First-principles data

one Ir atom on unsupported 1H-MoS₂ monolayer with three S columns removed around a single ring, in its adsorbed configuration
functional: r2SCAN+rVV10
Bader charge on the Ir atom: -0.65 e
Hirshfeld moment on Ir: 0.38 μB
total magnetization: 1 μB
shortest Ir-Mo distance: 2.40 Å

scandium replacing gallium paired with oxygen replacing nitrogen at the 180-degree domain wall on (101̄0) in wurtzite GaN, zigzag inversion domain boundary (IDB*), charge state q = +1, defect at fractional coordinates (0.333, 0.667, 0) and (-0.333, 0.333, 0) of the non-polar parent cell, one defect per 99 Å² of wall, planar wall motion
functional: LDA on r2SCAN+rVV10 geometries
remark: not checked against measurements; the path didn't fully converge; uncorrected for its images' field, which can attract the wall
overall energy barrier for the domain wall to pass the defect, easier direction: 3.753 eV
overall activation energy for the domain wall to cross the defect, harder direction: 3.771 eV

gallium and niobium co-doped tetragonal-phase ZrO₂ (P42/nmc), at 3.12% and 3.12% of cation sites, respectively, zero external stress, random alloy modelled by one Zr₃₀GaNbO₆₄ SQS
functional: r2SCAN+rVV10
average QTAIM atomic charge of Ga: 1.99 e
average QTAIM atomic charge of Zr: 2.70 e
average QTAIM atomic charge of Nb: 2.85 e
average QTAIM atomic charge of O: -1.34 e

GaAs:Zn (F-43m, N_Zn = 3.4×10²⁰ cm⁻³, 1.56% of Ga sites), periodically doped with neutral impurities, r2SCAN cell parameters from before doping, excluding SOC
functional: r2SCAN meta-GGA
remark: the same calculation in HSE06 missed its lab check
calculated doping-induced change in the separation of the host-like conduction and valence band edges: -0.017 eV

reaction Ti(CH3CH(CH3)O)4(NH)* → Ti(CH3CH(CH3)O)3(NH)* + CH3CH(CH3)O* on N/Ti-terminated TiN(100)
functional: r2SCAN+rVV10//rev-vdW-DF2
remark: the same calculation in rev-vdW-DF2 missed its lab check
activation energy (E_a) relative to the adsorbed reactant state: 1.09 eV

NiAl [Pm3̄m, no. 221], argon trapped by the nickel vacancy
functional: r2SCAN meta-GGA
remark: not checked against measurements; the small cell strains the interstitial, raising its energy
log₁₀ c_v for 50% Ar trapping at 100 °C (c_v in vacancies per host atom): -58.5
log₁₀ c_v for 50% Ar trapping at 400 °C (c_v in vacancies per host atom): -32.3
log₁₀ c_v for 50% Ar trapping at 800 °C (c_v in vacancies per host atom): -20.2

tetragonal ordered Ge<sub>0.25</sub>Si<sub>0.75</sub> [P-4m2], substitutional Er on the Ge site, ordered compound, μ<sub>i</sub> set to the pure elements
functional: rev-vdW-DF2 with HSE06 band edges
remark: not converged with the cell's size; the guest's 4f shell is frozen; not checked against measurements
defect formation energy E^f for a mid-gap Fermi level: 2.13 eV
defect charge state q (E_F at midgap): -1 e

N on O's site in amorphous In-Zn oxide (In:Zn = 2:1), at an O site originally bonded to Zn at 1.90 Å, In at 2.05 Å, In at 2.08 Å
functional: HSE06 (relaxed in HSE06)
remark: a learned potential made the glass; not checked against measurements, and a related check on crystals missed; one site in one model
donor ionization energy (1+/0): 0.25 eV
charge-state transition level (1+/0) referenced to the VBM: 1.76 eV

AlN(0001) with 0.75 ML NH₂ + 0.25 ML NH₃ on the surface Al atoms, reaction Mo(CO)6 → Mo(CO)5* + CO, 1.00 nm² supercell, gas pressure 10 Pa
functional: transition-state theory on HSE06-D3(BJ)//r2SCAN+rVV10
remark: r2SCAN+rVV10 missed its lab check on sticking probabilities; the polar slab has an unscreened field
base-10 logarithm of the per-site net rate in s⁻¹ at 150 °C, assuming no competing reactions: -11.0
base-10 logarithm of the per-site net rate in s⁻¹ at 250 °C, assuming no competing reactions: -8.8
base-10 logarithm of the per-site net rate in s⁻¹ at 350 °C, assuming no competing reactions: -7.3
base-10 logarithm of the per-site net rate in s⁻¹ at 450 °C, assuming no competing reactions: -6.2

gas-phase dissociation GeMeBr3⁺ → GeMeBr2⁺ + Br
functional: ωB97M-V//ωB97X-D3(BJ)
remark: not checked against measurements
fragmentation energy at 0 K: 0.83 eV

non-crystalline In–Ga–Zn oxide with [In]:[Ga]:[Zn] = 1:2:1, O atom (bonded to 2 In and 2 Ga at 1.93 to 2.33 Å), undefected host, quenched structure no. 3
functional: r2SCAN meta-GGA
remark: such values missed their lab check; a learned potential made the glass; the sign means little, as η is near 1
¹⁷O NMR quadrupolar coupling parameter C_Q: 2.00 MHz
asymmetry η_Q of the quadrupole coupling tensor: 0.94

polar orthorhombic (Pca21) Hf0.5Zr0.5O2 with Ti on 6.25% of the cation sites, (001) film at +1% biaxial strain, one quasi-random Hf15Zr15Ti2O64 cell
functional: r2SCAN meta-GGA
remark: not checked against measurements
mean static relative permittivity at constant strain: 27.1
film k value (static, out-of-plane, fixed strain): 28.8
average high-frequency dielectric constant ε_∞: 4.96
ε_aa(0) at fixed strain, a being the long axis: 22.3
static relative permittivity ε_r along the b axis at constant strain: 30.3
clamped static relative permittivity along the polar axis c: 28.8

clean Al(111), surface Al atom (bonded to 6 Al, and to Cl of the adsorbate; 0.6 Å above the adsorbate-free surface's top heavy atom; one of 2 alike) beside the adsorbed product of the step MoCl4* → MoCl3* + Cl* (earlier: MoCl5 dissociates at its bond to Cl), adsorbed at an areal density of 0.91/nm²
functional: r2SCAN ΔSCF on r2SCAN+rVV10 geometries
remark: its lab check passed, but had no case like this; the product may have lower forms
Al 2p3/2 core-level binding energy (CLBE, Fermi-level reference, aligned to one measured peak): 72.91 eV
ΔBE(Al 2p3/2) vs. the substrate peak: 0.26 eV
initial-state Al 2p3/2 chemical shift referenced to the substrate signal: 0.34 eV
final-state component of the Al 2p3/2 CLS (referenced to the substrate line): -0.08 eV

a-SiO₂ slab with 4.1 surface OH per nm², reaction O-H* + Ru(cymene)(chd) → O-Ru(chd)(cymene·H)* (Ru(cymene)(chd) = (1,3-cyclohexadiene)(p-cymene)ruthenium), 1.45 nm² supercell, gas pressure 10 Pa
functional: transition-state theory on r2SCAN+rVV10
remark: this method missed its lab check on sticking probabilities; a lower path may exist; one patch of a glass that a learned potential made; the adsorbed and transition states count from slightly different forms of the surface; the product can fall back, so it assumes a further step that takes 1 s; the reference surface relaxed to a lower form; the slab has a lower form; with estimated vibrations
base-10 logarithm of the per-site net rate in s⁻¹ at 150 °C, assuming no competing reactions: -6.3
base-10 logarithm of the per-site net rate in s⁻¹ at 250 °C, assuming no competing reactions: -8.1
base-10 logarithm of the per-site net rate in s⁻¹ at 350 °C, assuming no competing reactions: -9.4
base-10 logarithm of the per-site net rate in s⁻¹ at 450 °C, assuming no competing reactions: -10.4

hydrogenated amorphous silicon carbon nitride (SiCN:H) with 39 at.% H (model composition Si₃₆N₂₂C₂₈H₅₄), one CH4 molecule, min.-energy site, 1 cell, d(center–nearest atom) = 2.33 Å in pristine glass, min. contact d(H···H) = 2.15 Å
functional: r2SCAN on r2SCAN+rVV10 geometries
remark: not checked against measurements; the glass is a bond-switching model
dissolution energy (referenced to the free gas, negative if favorable): 0.06 eV

wurtzite AlN containing 33.3 at.% lutetium relative to total cations, single-domain, fully relaxed Al₃₂Lu₁₆N₄₈ supercell, one special quasi-random structure
functional: GGA-PBEsol
remark: the same calculation in r2SCAN+rVV10 missed its lab check
piezoelectric strain constant d33: 20.6 pm/V
piezoelectric strain constant d31: -8.2 pm/V
piezoelectric strain constant d15: -3.7 pm/V
effective piezoelectric coefficient d33,f of a clamped film along c: 10.79 pm/V